DFT results

We ran PBEsol on NiSi2 (space group Fm-3m) and found that its bulk modulus B is 156 GPa. When HfRuC (space group P-62m) is calculated with PBEsol, the bulk modulus B is 278 GPa.